1T-hafnium disulphide, 2D sheet, layer count 4 by MACE-MPA-0+D3(BJ) (machine-learned potential) → cleavage energy 0.37 J/m2